Calculated properties

Within DFT (PBEsol), MgSbF5 in Immm (remark: doubtful) is found to have a hole effective mass (harmonic mean over directions) of 1.939 mₑ.
tetragonal IrSi4O10 in P4/ncc was studied in r2SCAN+rVV10, where its hole effective mass (harmonic mean over directions) equals 3.398 mₑ and its largest atomic spin magnetic moment equals 1.464 Bohr magnetons.
Within vdW-DF3-opt1, cubic perovskite rubidium tantalate (remark: doubtful) is found to have a hole effective mass (harmonic mean over directions) of 1.432 mₑ.
Within r2SCAN+D3(BJ), triclinic MgP4O8 in P-1 is found to have a hole effective mass (harmonic mean over directions) of 1.806 mₑ.